{"formula": "Q³ α-cristobalite SiO2(101) surface (4.9 SiOH nm⁻²)", "case": "band of the symmetric C-H stretch of CH3 bonded to Hf (one mode per cell) at the reacting site after the step O-H* + HfCp2Me2 → O-Hf(C5H5)2Me* + CH4, cell covering 1.6 square nanometres", "xc": "rev-vdW-DF2", "remark": "not checked against measurements; the product may have lower forms", "IR band intensity per simulation cell (electric field along the surface normal) [km/mol]": 3.7}